First-principles data

Q: What does r²SCAN give for ScHf4P5 (R-3m)?
A: The volume is 18.0 Å³ per atom.

Task: estimate the r2SCAN+rVV10 result for PaS₄Tl₅ (C2/m).
Answer: volume 28.4 Å³ per atom